| compound | case | functional | remark | result |
|---|---|---|---|---|
| clean m-HfO2(001) | surface Hf atom (bonded to 6 O, and to Co of the adsorbate; 1.1 Å below the adsorbate-free surface's top heavy atom) beside intact adsorbed CoCp(CO)2, adsorbed at a surface density of 0.95 × 10¹⁴ per cm² | PBEsol ΔSCF on r2SCAN+rVV10 geometries | its lab check passed, but had no case like this; the surface is metastable, as it has a lower form; a bond of the surface opens; less sure, as electrons probably drifted into a level that the hole pulls down; less sure for a transition metal in a compound | core-level Hf 4f7/2 binding-energy shift (relative to the substrate's own line) -0.20 eV |
| clean, distorted cubic TaN(100) surface | Hf atom (bonded to 4 N, and to N of the surface) of intact adsorbed Hf(NEtMe)4, adsorbed at a surface density of 0.65 × 10¹⁴ per cm² | RPBE ΔSCF on r2SCAN+rVV10 geometries | not checked against measurements; the thin slab distorts; the surface is metastable, as it has a lower form; the slab is probably too thin, so it may be 0.4 eV off; less sure for a transition metal in a compound | core-level Hf 4f7/2 binding-energy shift (relative to Hf bonded to 4 N in gaseous Hf(NEtMe)4, after adding the adsorbate-free surface's work function) -1.02 eV |
| fully H-terminated diamond(111), one H per top-layer C | Hf atom (in Cl3Hf; bonded to 3 Cl, and to C of the surface) of the adsorbed product of the step C-H* + HfCl4 → C-HfCl3* + HCl, adsorbed at a surface density of 1.14 × 10¹⁴ per cm² | HSE06 ΔSCF on r2SCAN+rVV10 geometries | not checked against measurements; the product may have lower forms; less sure, as electrons probably drifted into a level that the hole pulls down; less sure for a transition metal in a compound | core-level Hf 4f7/2 binding-energy shift (relative to Hf bonded to 4 Cl in gaseous HfCl4) -2.71 eV |